crystal; space group; theory; result
Ta₂CrMo₂Fe; C2/m, monoclinic; DFT-PBEsol; "mean interatomic distance between chromium and its 6 nearest neighbouring atoms 2.491 Å; mean interatomic distance between molybdenum and its 6 nearest neighbouring atoms 2.509 Å"
W₂Mo₂NbCrC₆; Cm, monoclinic; DFT (r2SCAN); "mean interatomic distance between chromium and its 6 nearest neighbouring atoms 2.172 Å; mean interatomic distance between niobium and its 6 nearest neighbouring atoms 2.203 Å"
Na₃CrSiCO₇; P2₁/m, monoclinic; DFT (r2SCAN); mean interatomic distance between chromium and its 6 nearest neighbouring atoms 2.011 Å